a C dangling bond (three Si back bonds) near the interface of SiO2 with the polar faces of 4H-SiC (0.8 Å into the 4H-SiC from interface 2, the C face, (000-1), of 4H-SiC against SiO2, total charge 0, reaction: C• + H2 → C-H + H) was studied in LC-ωPBE + transition-state theory with a kT/h prefactor (remark: one path at one site in one model; the products have a lower arrangement; the same calculation in HSE06 missed its lab check), where its log10 of the reverse-reaction rate per second with zero-point vibrational energy correction, 125 °C equals 9.5 and its log10 of the reverse-reaction rate per second with zero-point vibrational energy correction, 400 °C equals 11.1.